First-principles data

Compound & Symmetry & System & Method & Remark & Result \\
\hline
MgZrN2 & R-3m & +2% biaxial strain in the (0001) plane & GW (G0W0 from r²SCAN) & - & calculated bandgap 1.9 eV \\
Al$_2$AsSb & #129 & - & PET-OMat-S (machine-learned potential) & doubtful: the cell is unstable against strain in DFT & Hill-averaged shear modulus G$_H$ 9.56 GPa; Hill Young's modulus E$_H$ 26.35 GPa; elastic constant C$_{11}$ 49.13 GPa; elastic constant C$_{12}$ 26.00 GPa; elastic constant C$_{13}$ 45.65 GPa; elastic constant C$_{33}$ 60.53 GPa \\
Ge3P4 & P-43m & - & PET-OMAD-S (machine-learned potential) & - & v$_L$ (polycrystal) 5.350 km s⁻¹; speed of sound (shear waves, polycrystal) 3.160 km s⁻¹; Θ$_D$ (elastic) 386.1 K \\
Ta$_2$Au & #69 & - & r²SCAN & - & lowest zone-centre optic mode frequency (negative when imaginary) 67.34 1/cm \\
YZnGa$_5$ & #123 & - & HISS & - & electronic DOS in a window of about ±0.2 eV centered on the Fermi energy 0.248 states/eV per atom \\
Zr3SSeTe4 & P3m1 & -2% biaxial strain in the (0001) plane & r²SCAN+rVV10 & - & mean atomic volume 28 Å3/atom \\
Ti$_6$N & #162 & - & WC & doubtful: it includes the strain energy of another functional's geometry & formation energy per atom -0.6 eV/atom \\
Y$_3$Sb$_2$S & #164 & - & r²SCAN+SOC & - & calculated bandgap 0.0 eV \\